Computed values

- trigonal SrCa2Bi2(0001) surface in P-3m1, Ca termination above Bi, from the bulk band edges: HSE06 hybrid DFT conduction band minimum below the vacuum level 1.73 eV
- orthorhombic Cu2CdSnTe2S2 in Fmm2, Cd-site Er: r²SCAN+rVV10 with HSE06 band edges (remark: 4f levels left out) (0/+) level relative to the valence band maximum 0.55 eV, (0/+) level's depth below the conduction band minimum 0.01 eV
- MgCd3Te4 in P-43m, (110) surface, ending in MgCdTe2 over Cd2Te2, from the bulk band edges: r²SCAN+rVV10 conduction band minimum below the vacuum level 4.04 eV
- orthorhombic Ca2In in Pnma, neutral In monovacancy, at the In-rich extreme: r2SCAN meta-GGA formation energy before relaxation 1.85 eV